Computed values

r2SCAN+rVV10 run on Ta_6 on clean TiN(100), prior to any reaction with the substrate (remark: this method missed its lab check; a larger cell may hold a lower, longer shape; the program warned about an electronic state) finished: energy of the heaped or upright form less the flat-lying form = 1.30 eV
r2SCAN+rVV10 run on a 3-atom Sn cluster on bare α-Al2O3(0001), unreacted with the surface (remark: this method missed its lab check) finished: energy of the heaped or upright form less the flat-lying form = 1.20 eV